First-principles data

Formula & System & Method & Result \\
\hline
product complex of the gas-phase protolysis Pt(MeCp)(CH3)3 + CH3SH → Pt(CH3S)(CH3)3 + MeCpH & singlet; MeCpH: 1-methylcyclopentadiene & ωB97X-D3(BJ) & Pt–C separation for the bond that undergoes scission in the reaction 2.51 Å; platinum-carbon bond order from Mayer analysis for the bond that the reaction breaks 0.49; H–S separation for the bond that undergoes scission in the reaction 4.80 Å; hydrogen-sulfur bond order from Mayer analysis for the bond that the reaction breaks 0.00; r(Pt–S) for the bond made in the reaction 2.32 Å; MBO(Pt–S) for the bond formed during the reaction 0.89 \\
the transition state of the gas-phase protolysis Pt(MeCp)(CH3)3 + CH3CH2OH → Pt(CH3CH2O)(MeCp)(CH3)2 + CH4 & singlet path & ωB97X-D3(BJ) & Pt-C distance (breaking bond) 2.35 Å; Mayer bond index of the breaking Pt···C bond 0.43; H-O distance (breaking bond) 1.30 Å; Mayer bond index of the breaking H···O bond 0.35; length of the developing platinum–oxygen bond 2.17 Å; BO_Mayer(Pt–O) of the forming bond 0.36 \\
reactant complex of the gas-phase protolysis Pt(MeCp)(CH3)2Cl + HCl → Pt(MeCp)(CH3)Cl2 + CH4 & spin-zero state & ωB97X-D3(BJ) & Pt–C separation for the bond that undergoes scission in the reaction 2.05 Å; platinum-carbon bond order from Mayer analysis for the bond that the reaction breaks 0.94; H–Cl separation for the bond that undergoes scission in the reaction 1.31 Å; hydrogen-chlorine bond order from Mayer analysis for the bond that the reaction breaks 0.88; r(Pt–Cl) for the bond made in the reaction 3.99 Å; MBO(Pt–Cl) for the bond formed during the reaction 0.05 \\